ordered Sn₀.₅Ge₀.₅Te [Cm], (010) slab, slab thickness = 4.3 Å / PBEsol / ionization potential: 4.4 eV
Mg₂HgZnS₄ [P3m1], (112̄0) slab, slab thickness = 8.0 Å / PBEsol+D3(BJ) / ionization potential: 6.1 eV
Na₂Li₂SrP₂ [R3̄m], (112̄0) slab, slab thickness = 11.1 Å / HSE06 / ionization potential: 3.9 eV
KAs₂ [C2/m], (110) slab, slab thickness = 13.7 Å / HISS / ionization potential: 4.3 eV
PbO₂ [Pnma], (100) slab, slab thickness = 12.2 Å / HSEsol+SOC / ionization potential: 7.9 eV
WMoS₃Se [Pmc2₁], free-standing 2D crystal, 2 monolayers / mTASK (remark: doubtful) / ionization potential: 5.8 eV
Rb₅H₃Cl₂ [C2/m], (100) slab, slab thickness = 18.7 Å / PBEsol / ionization potential: 2.7 eV
SrAg2Te2 [P-3m1], (11-20) surface, 6.9 Å film / r²SCAN+rVV10 / ionization potential: 4.5 eV